Simulation summary

Calculations on gas-phase ligand exchange between RhH(CO)4 and In(CH3)3 to form Rh(CH3)(CO)4 and InH(CH3)2 with ωB97X-D3(BJ) yield a length of the first reactant's rhodium–hydrogen bond undergoing reaction of 1.58 angstrom, a Rh-H Mayer BO (reacting bond, reactant 1) of 0.78, a Hirshfeld stockholder charge of the first reactant's rhodium atom of 0.16 e, an In–C bond length (reacting bond, second reactant) of 2.15 angstrom, an In–C Mayer bond order in the second reactant (reacting bond) of 1.03 and a Hirshfeld charge of the indium atom in the second reactant of 0.60 e.